Simulation summary

Crystal, Symmetry, System, Functional, b* (yellowness/blueness), Metric chroma (C*), "Total solar absorptance of a smooth, flat surface [%]", Visible light transmittance of a film 10 nm thick [%], Width of the hyperbolic energy window [eV], Reflectance contrast between polarisations at 633 nm [points]
trigonal Sm18Si4As17, P-3m1, "wavelength: 633, thickness: 10", r2SCAN, 0.0, 1, 62, 40, 0.00, 1